compound, symmetry, functional, result
Li2SrSnS4, I-42m, DFT (r2SCAN), distance to the next valence band 0.39 eV
LuBiV2O8, I-4m2, DFT (r2SCAN), hole mass (in the ab plane) 1.7 m_e; hole mass (along c) 1.0 m_e
Cs2NpV3F12, R-3m, r2SCAN+U, states at Fermi level with spin-orbit coupling 0.32 per eV per atom
Y6Bi2SbSe3, C2/m, r2SCAN+rVV10, plasma frequency 3.71 eV; rms Fermi velocity 5.94 ×10⁵ m/s; resistivity times mean free path 22.3 ×10⁻¹⁶ Ω m²; lowest plasma frequency 3.46 eV; highest plasma frequency 3.97 eV; resistivity times mean free path along best axis 20.2 ×10⁻¹⁶ Ω m²